[PBEsol on rescaled r2SCAN geometries] rhodium aluminide [Pm-3m, No. 221], I trapped at a vacancy of Rh, I coordinated by 8 Al and 6 Rh, vacancy formation energy included, I from HI releasing H2, removed Rh referenced to elemental Rh (remark: not checked against measurements): solution energy without ZPE correction = 7.08 eV, dissolution energy with r2SCAN zero-point correction = 7.10 eV
[r2SCAN+rVV10] Nb2O5 in the amorphous state, one N2 molecule, most stable location in one simulation box, center-to-nearest-atom distance in undisturbed glass: 2.73 Å, shortest contact: N···O 2.66 Å (remark: not checked against measurements; a learned potential made the glass): solution energy E_sol (gas-phase reference, negative = bound) = 0.05 eV, ZPE correction to E_sol = 0.05 eV